{"compound": "Hf₃Zr₃VBi₂", "space_group": "P31m", "system": "neutral Zr vacancy, calculated in a cell of 27 atoms", "method": "HSEsol", "remark": "doubtful: the average over energy may be far from the value at the Fermi level itself, and can even change the other way", "electronic DOS in a window of about ±0.4 eV centered on the Fermi energy [states/eV per atom]": 0.553}
{"compound": "AuAgBiSe₃", "space_group": "P2₁/m", "system": "neutral Ag vacancy, calculated in a cell of 24 atoms", "method": "DFT (PBEsol)", "remark": "doubtful: the cells may differ in a second way, such as a distortion that only some of them made, so their differences needn't come from the stated change", "electronic DOS in a window of about ±0.4 eV centered on the Fermi energy [states/eV per atom]": 0.216}